Calculated properties

- W at the Σ9 (114)[1-10] symmetric tilt grain boundary in bcc Mo, substituting for Mo 2.1 Å from the boundary plane, one solute atom per 0.84 nm²: r2SCAN meta-GGA (remark: this method missed its lab check) solute binding energy relative to a substitutional site in bulk Mo, negative if bound 0.05 eV
- S segregated to the coincidence interface between Mo(110) and TiN(001), most stable interstitial site, one solute atom per 0.84 nm², matched at 12:10 surface cells, rotated by 26.2°, TiN strained by -1.9% and -4.1%: r2SCAN meta-GGA (remark: not checked against measurements; an idealized interface, with no sites tried inside the TiN) solute binding energy relative to a substitutional site in bulk Mo, negative if bound -3.48 eV